r²SCAN run on Ag2Cr3TaS8 [Pmna] finished: sizes of spin moments (with spin-orbit coupling, Cr) = 2.79 μB
r2SCAN+rVV10 run on Na3PaV2Te6 [C2/m] finished: sizes of spin moments (with spin-orbit coupling, Pa) = 0.40 μB, sizes of spin moments (with spin-orbit coupling, V) = 2.56 μB, net spin moment (with spin-orbit coupling) = 5.97 μB per formula unit
r²SCAN run on Sr2ZnSbO6 [I4/m] finished: sizes of spin moments (with spin-orbit coupling, O) = 0.15 μB, net spin moment (with spin-orbit coupling) = 0.97 μB per formula unit
r2SCAN+U run on Fr2NaTiF6 [C2/m] finished: sizes of spin moments (with spin-orbit coupling, Ti) = 0.72 μB, net spin moment (with spin-orbit coupling) = 1.00 μB per formula unit